DFT results

Calculations on YBi3O6 in #206 with r²SCAN yield a volumetric mass density of 8.17 g/cc, an E_compound − E_competing phases of 101 meV atom⁻¹ and a cohesion energy of 4.65 eV/atom. With DD-RSH-CAM with spin-orbit coupling, we obtain for BaHgO2 in #166 a theoretical energy gap of 5.60 eV. With HSE, we obtain for KLiBaZnF6 in F-43m a theoretical energy gap of 8.29 eV. Calculations on bismuth scandate in #161 with HSE yield a theoretical minimum direct band gap of 4.36 eV.